Ga3AgPd4Sr2 (P-4m2, No. 115)
functional: r²SCAN
reflectance (450 nm): 48 %
reflectance (550 nm): 62 %
reflectance (633 nm): 68 %
reflectance (650 nm): 69 %

ullmannite-type IrSbSe
functional: r²SCAN shifted to the HSE06 gap
refractive index at long wavelengths: 3.82
electronic permittivity: 14.6
refractive index at 589 nm: 4.85
onset of direct absorption at 1 per μm: 2.07 eV
computed onset above band gap: 0.16 eV
onset of direct absorption at 10 per μm: 2.21 eV

IrNi2V (I-4m2, No. 119)
functional: r²SCAN
net magnetic moment: 0.00 μB/atom

Zn8Ir2Rh (Immm, No. 71)
functional: r²SCAN
permittivity at 633 nm (ε1): -3.4
permittivity at 633 nm (ε2): 19